{"formula": "LaCoGe3", "sg": "I4mm", "xc": "r2SCAN meta-GGA", "G [GPa]": 60, "E [GPa]": 150}
{"formula": "ZnMnSnO4", "sg": "P4122", "xc": "r2SCAN meta-GGA", "formation energy [eV/atom]": -1.80}
{"formula": "pyrochlore lanthanum hafnium oxide", "measured": "La2Hf2O7 (pyrochlore, Fd-3m): optical gap = 5.55 eV (film, indirect, annealed at 950 C, transmittance Tauc plot)", "xc": "r2SCAN meta-GGA", "theoretical band-gap energy [eV]": 4.79}
{"formula": "In(OH)S", "sg": "Cmc21", "xc": "HSE06+D3", "formation energy [eV/atom]": -1.02}
{"formula": "NiSbAsO4", "sg": "Pmc21", "xc": "r2SCAN+U", "largest site-resolved magnetic moment [Bohr magnetons]": 1.69, "saturation magnetisation μ_0M_s [T]": 0.00, "FM stabilisation energy against the most favourable competing order [meV per magnetic atom]": -7}
{"formula": "manganese monoxide (MnO)", "sg": "P63/mmc", "case": "(0001) facet, on: cation", "xc": "r2SCAN meta-GGA", "energy of adsorption of CO at a metal or metalloid ion site [eV]": -0.31, "energy of adsorption of H2O at a metal or metalloid ion site [eV]": -0.48, "CO adsorption energy minus H2O adsorption energy on a metal/metalloid cation [eV]": 0.17}
{"formula": "Ni4TiGeRe4Te2O28", "sg": "P312", "xc": "r2SCAN meta-GGA", "cell volume per atom [Å3/atom]": 13.0}
{"formula": "Tb3Al2", "sg": "P42/mnm", "xc": "r2SCAN meta-GGA", "formation energy [eV/atom]": -0.39}
{"formula": "CaIn2As2", "sg": "P63/mmc", "xc": "r2SCAN meta-GGA", "magnetic moment [μB per atom]": 0.00}
{"formula": "NaSr3GaSb2Te2", "sg": "P21/c", "xc": "r2SCAN+rVV10", "cell volume per atom [Å3/atom]": 33.4}
{"formula": "Bi25RuO40", "sg": "R3", "xc": "r2SCAN meta-GGA", "ρ_calc [g/cm3]": 9.00, "E_compound − E_competing phases [meV atom⁻¹]": 45, "E_coh [eV/atom]": 3.91}
{"formula": "Li2CaTiO4", "sg": "Pmn21", "xc": "r2SCAN meta-GGA", "cell volume per atom [Å3/atom]": 11.8}
{"formula": "LaAlB4", "sg": "Pbam", "xc": "r2SCAN meta-GGA", "ρ_calc [g/cm3]": 5.10, "E_compound − E_competing phases [meV atom⁻¹]": 204, "E_coh [eV/atom]": 5.77, "N(E_F) [per eV per atom]": 0.14}
{"formula": "calcite-type indium orthoborate", "case": "neutral oxygen vacancy", "xc": "r2SCAN meta-GGA", "net moment change per monovacancy (ΔM_vac) [Bohr magnetons]": 0.00}
{"formula": "MgZn3Te4", "sg": "I-42m", "xc": "r2SCAN meta-GGA", "magnetic moment [μB per atom]": 0.00}
{"formula": "beryllium sulphide (BeS)", "sg": "Cc", "case": "(021) facet", "xc": "r2SCAN meta-GGA", "γ_surf [J/m^2]": 0.70}
{"formula": "BaSr4Sc10Zr10Sb10S5", "sg": "I4/m", "xc": "r2SCAN meta-GGA", "specific surface energy of the easiest face in its most favourable termination [J/m^2]": 0.46, "work function of the most stable termination of the lowest-energy surface [eV]": 1.24}
{"formula": "Ti2MnCo3", "sg": "R-3m", "case": "(21-31) surface", "xc": "r2SCAN meta-GGA", "γ_surf [J/m^2]": 2.53}
{"formula": "Ir2Si", "sg": "Pnma", "xc": "the RPA on two polymorphs (on r2SCAN's orbitals)", "energy above the other polymorph in the random phase approximation [meV atom⁻¹]": -65}
{"formula": "Be13Al2Si13P28", "sg": "P1", "xc": "LAK", "magnetic moment [μB per atom]": 0.00}
{"formula": "Li2Ba2AgAsTe2", "sg": "P63/mmc", "case": "neutral tellurium vacancy", "xc": "r2SCAN+rVV10", "net moment change per monovacancy (ΔM_vac) [Bohr magnetons]": 0.00}
{"formula": "Ir5Pt2", "sg": "R-3m", "xc": "r2SCAN meta-GGA", "G [GPa]": 150, "E [GPa]": 393}
{"formula": "PbBi5O7(NO3)4F", "sg": "P1", "xc": "optB86b-vdW", "ρ_calc [g/cm3]": 6.97, "E_compound − E_competing phases [meV atom⁻¹]": 34}
{"formula": "Ba3Au2Se2", "sg": "P-3m1", "xc": "the study of doping limits (r2SCAN, against HSE06's band edges)", "n-type doping limit below the conduction band minimum [eV]": -0.07}